Measurements on unstrained Zn3As2 (tetragonal) find a band gap of 0.93 eV (300 K). B3LYP gives Zn3As2 (Ia-3) (+2% biaxial strain in the (001) plane, other dimensions held) (remark: doubtful: the step to a band edge, which was taken from another method's bands, may not hold here) a computed band gap of 0.87 eV.